Simulation summary

[DFT-r2SCAN] MgPbS2 in P3m1, no. 156: density = 4.359 g/cm^3, mean NN distance = 2.544 angstrom, a-axis length = 4.081 angstrom, unit cell dimension c = 7.808 angstrom, mean distance between the magnesium site and the 4 closest atoms = 2.470 angstrom